Calculated properties

Within r²SCAN+rVV10, trigonal ZrTe2 (0001) on top of cubic Ca3BiN (110) (remark: this method failed a lab check: work of separation) is found to have an interface separation energy of 0.82 J m⁻².
Within r²SCAN+rVV10, rhombohedral KPrO2 (0001) on top of hexagonal MoTe2 (0001) is found to have an interface separation energy of 0.28 J m⁻², a shortest film–substrate distance of 3.71 Å and an interface dipole of -2.47 eV.
I41/amd YSi2(001) on I-42d ZnSnAs2(110) was studied in r²SCAN+rVV10 (remark: this method failed a lab check: work of separation), where its interface separation energy equals 1.04 J m⁻².
monoclinic Al2Ge2O7 (11-1) on top of cubic CsAu (110) was studied in r²SCAN+rVV10, where its interface separation energy equals 0.46 J m⁻², its shortest film–substrate distance equals 2.42 Å and its interface dipole equals 1.58 eV.
Within r²SCAN+rVV10, tetragonal ZrO2 (101) on top of enargite Cu3AsS4 (010) is found to have an interface separation energy of 0.78 J m⁻², a shortest film–substrate distance of 2.01 Å and an interface dipole of -0.34 eV.
Within r²SCAN+rVV10, foordite SnNb2O6 (100) on top of hexagonal InGaO3 (0001) is found to have an interface separation energy of 1.09 J m⁻², a shortest film–substrate distance of 1.84 Å and an interface dipole of -0.33 eV.
Within r²SCAN+rVV10, C2/m CuAl(001) on I41/amd Mo2N(001) is found to have an interface separation energy of 2.73 J m⁻², a shortest film–substrate distance of 2.07 Å and a work function difference (CuAl minus Mo2N) of 0.69 eV.
Within r²SCAN+rVV10, the interface between Al3Sc (111) and Ta2Si (101) (CuAl2 type) is found to have a work of interfacial separation per unit area of 3.28 J m⁻², a W_adh (upper limit 2 × metal surface energy) of 3.00 J m⁻², a Young's contact angle of 0 deg and an interface spacing of 1.98 Å.
Within r²SCAN+rVV10, orthorhombic LaYO3 (110) on top of hexagonal MoTe2 (0001) is found to have an interface separation energy of 0.35 J m⁻², a shortest film–substrate distance of 3.32 Å and an interface dipole of -0.78 eV.
Within r²SCAN+rVV10, CsCl-type TbZn (100) on top of cubic Nb3Sn (100) is found to have an interface separation energy of 3.10 J m⁻², a shortest film–substrate distance of 2.57 Å and a work function difference (TbZn minus Nb3Sn) of 0.64 eV.
Within r²SCAN+rVV10, Pm-3m PrHg(100) on Fm-3m Co2MnSn(100) is found to have an interface separation energy of 3.13 J m⁻², a shortest film–substrate distance of 2.48 Å and a work function difference (PrHg minus Co2MnSn) of -1.08 eV.
Within r²SCAN+rVV10, cubic CdTe (110) on top of c-BN (110) is found to have an interface separation energy of 0.26 J m⁻², a shortest film–substrate distance of 3.23 Å and an interface dipole of -0.21 eV.
Fm-3m Au(111) on C2/c Al2Ge2O7(11-1) was studied in r²SCAN+rVV10 (remark: this method failed a lab check: work of separation), where its interface separation energy equals 0.53 J m⁻².
the interface between Cu (111) and ReB2 (11−20) (rhenium diboride type) was studied in r²SCAN+rVV10, where its work of interfacial separation per unit area equals 4.03 J m⁻², its W_adh (upper limit 2 × metal surface energy) equals 3.71 J m⁻², its Young's contact angle equals 0 deg and its interface spacing equals 1.87 Å.
Pmmn Ag3Sn(021) on P212121 BaGeO3(001) was studied in r²SCAN+rVV10 (remark: this method failed a lab check: work of separation), where its interface separation energy equals 0.78 J m⁻².
Within r²SCAN+rVV10, orthorhombic SrZnO2 (001) on top of perovskite LaRhO3 (110) is found to have an interface separation energy of 1.52 J m⁻², a shortest film–substrate distance of 2.02 Å and an interface dipole of 1.09 eV.